We ran DFT-r2SCAN on hole self-trapping in Al2Si2O7 [C2/c, no. 15] and found that its self-trapping energy E_ST is 0.95 eV, its level position above the VBM is 2.47 eV, its distortion energy E_dist is 1.52 eV and its hopping activation energy E_a is 0.48 eV.
We ran DFT-r2SCAN on hole self-trapping in BaV8O21 [P-1, no. 2] and found that its self-trapping energy E_ST is 0.56 eV, its level position above the VBM is 1.44 eV and its distortion energy E_dist is 0.88 eV.
When electron self-trapping in ordered Mg0.5Zn0.5Se0.5S0.5 [R3m, no. 160] is calculated with DFT-r2SCAN (remark: no self-trapped carrier was found), the self-trapping energy E_ST is 0.00 eV.
When a self-trapped hole in orthorhombic SiSe2 [Ibam] is calculated with r2SCAN+rVV10 (remark: no self-trapped carrier was found), the self-trapping energy E_ST is 0.00 eV.
We ran DFT-r2SCAN on electron self-trapping in CaGe2O5 [P-1, no. 2] (remark: no self-trapped carrier was found) and found that its self-trapping energy E_ST is 0.00 eV.
We ran DFT-r2SCAN on hole self-trapping in Al4SnO7 [Pmn21, no. 31] and found that its self-trapping energy E_ST is 0.74 eV, its level position above the VBM is 1.83 eV, its distortion energy E_dist is 1.09 eV and its hopping activation energy E_a is 0.28 eV.
We ran DFT-r2SCAN on hole self-trapping in La4Bi2O9 [P1, no. 1] and found that its self-trapping energy E_ST is 0.76 eV, its level position above the VBM is 1.76 eV and its distortion energy E_dist is 1.00 eV.
When a self-trapped electron in RbTi2Br9 [P2/c] is calculated with r2SCAN+rVV10, the self-trapping energy E_ST is 0.24 eV, the energy level below the conduction band minimum is 0.64 eV and the distortion energy E_dist is 0.40 eV.
We ran DFT-r2SCAN on a self-trapped electron in BaCu2Se2 [Pnma] (remark: no self-trapped carrier was found) and found that its self-trapping energy E_ST is 0.00 eV.
When a self-trapped electron in RhSbSe [P213] is calculated with DFT-r2SCAN (remark: no self-trapped carrier was found), the self-trapping energy E_ST is 0.00 eV.
We ran DFT-r2SCAN on electron self-trapping in α-cadmium diphosphide (remark: no self-trapped carrier was found) and found that its self-trapping energy E_ST is 0.00 eV.
We ran DFT-r2SCAN on electron self-trapping in Ca2ZrO4 [Pbam, no. 55] and found that its self-trapping energy E_ST is 0.38 eV, its energy level below the conduction band minimum is 1.38 eV, its distortion energy E_dist is 1.00 eV and its hopping activation energy E_a is 0.05 eV.
When electron self-trapping in Ag2CdSiSe3S [Cm, no. 8] is calculated with r2SCAN+rVV10 (remark: no self-trapped carrier was found), the self-trapping energy E_ST is 0.00 eV.
When a self-trapped hole in La2Ag2O2TeSe [P4mm] is calculated with DFT-r2SCAN (remark: no self-trapped carrier was found), the self-trapping energy E_ST is 0.00 eV.
We ran DFT-r2SCAN on hole self-trapping in ZnP4 (zinc tetraphosphide) [P41212, no. 92] (remark: no self-trapped carrier was found) and found that its self-trapping energy E_ST is 0.00 eV.
We ran DFT-r2SCAN on electron self-trapping in zincblende gallium(III) nitride (remark: no self-trapped carrier was found) and found that its self-trapping energy E_ST is 0.00 eV.
We ran DFT-r2SCAN on electron self-trapping in podlesnoite (BaCa2(CO3)2F2) and found that its self-trapping energy E_ST is 1.40 eV, its energy level below the conduction band minimum is 3.89 eV and its distortion energy E_dist is 2.49 eV.
When hole self-trapping in monoclinic silver antimony sulfide [C2/c, no. 15] is calculated with DFT-r2SCAN (remark: no self-trapped carrier was found), the self-trapping energy E_ST is 0.00 eV.
When electron self-trapping in triclinic tungsten(VI) oxide is calculated with DFT-r2SCAN (remark: no self-trapped carrier was found), the self-trapping energy E_ST is 0.00 eV.
We ran r2SCAN+rVV10 on hole self-trapping in rhombohedral bismuth(III) selenide [R-3m, no. 166] (remark: no self-trapped carrier was found) and found that its self-trapping energy E_ST is 0.00 eV.
When a self-trapped hole in C16H14CuIN2S3 [P-1] is calculated with r2SCAN+rVV10, the self-trapping energy E_ST is 0.16 eV, the level position above the VBM is 0.33 eV and the distortion energy E_dist is 0.17 eV.
We ran DFT-r2SCAN on hole self-trapping in BaAuSF [Cmme, no. 67] (remark: no self-trapped carrier was found) and found that its self-trapping energy E_ST is 0.00 eV.
When a self-trapped electron in MgHgSn2As4 [I-4] is calculated with r2SCAN+rVV10 (remark: no self-trapped carrier was found), the self-trapping energy E_ST is 0.00 eV.
We ran r2SCAN+rVV10 on electron self-trapping in Cu3Ga3Te4Se2 [C2, no. 5] (remark: no self-trapped carrier was found) and found that its self-trapping energy E_ST is 0.00 eV.
When hole self-trapping in Al11O15N [P1, no. 1] is calculated with DFT-r2SCAN, the self-trapping energy E_ST is 1.19 eV, the level position above the VBM is 2.61 eV, the distortion energy E_dist is 1.42 eV and the hopping activation energy E_a is 0.42 eV.
When hole self-trapping in CaAgBi [P63mc, no. 186] is calculated with r2SCAN+rVV10 (remark: no self-trapped carrier was found), the self-trapping energy E_ST is 0.00 eV.
When electron self-trapping in Cu2CdSiTeSe3 [Cm, no. 8] is calculated with DFT-r2SCAN (remark: no self-trapped carrier was found), the self-trapping energy E_ST is 0.00 eV.
When hole self-trapping in Zn4(P2S6)3 [C2/m, no. 12] is calculated with r2SCAN+rVV10, the self-trapping energy E_ST is 0.06 eV, the level position above the VBM is 0.54 eV and the distortion energy E_dist is 0.48 eV.
When a self-trapped hole in V2O5 [Cmcm] is calculated with r2SCAN+rVV10, the self-trapping energy E_ST is 0.49 eV, the level position above the VBM is 1.50 eV and the distortion energy E_dist is 1.01 eV.
When a self-trapped hole in ZrNBr [R-3m] is calculated with r2SCAN+rVV10 (remark: no self-trapped carrier was found), the self-trapping energy E_ST is 0.00 eV.
We ran DFT-r2SCAN on hole self-trapping in K4Er3ScO8 [R-3m, no. 166] and found that its self-trapping energy E_ST is 0.57 eV, its level position above the VBM is 1.70 eV and its distortion energy E_dist is 1.13 eV.
We ran DFT-r2SCAN on electron self-trapping in heidornite (Na2Ca3B5O8(SO4)2(OH)2Cl) and found that its self-trapping energy E_ST is 1.09 eV, its energy level below the conduction band minimum is 3.90 eV, its distortion energy E_dist is 2.81 eV and its hopping activation energy E_a is 1.09 eV.